Q: What does r²SCAN with semicore states give for a Zn atom (bonded to 4 O at 1.90 to 2.21 Å) in amorphous In-Zn oxide (In:Zn = 1:3) (defect-free, quenched sample 5) (remark: such values missed their lab check; a learned potential made the glass)?
A: The ⁶⁷Zn quadrupole coupling constant (C_Q) is -29.4 MHz.

Task: estimate the LAK on r²SCAN geometries result for a Zn atom (bonded to 5 O; 3.13 Å from the defect) at interstitial H (charge +1; as a hydroxyl; nearest metals Ga at 2.4 Å, Ga at 2.4 Å, Ga at 2.6 Å, Zn at 2.7 Å and Zn at 3.1 Å) in amorphous Ga-Zn mixed oxide with a molar Ga-to-Zn ratio of 5:1 (remark: such values missed their lab check; a learned potential made the glass).
Answer: ⁶⁷Zn quadrupole coupling constant (C_Q) -26.7 MHz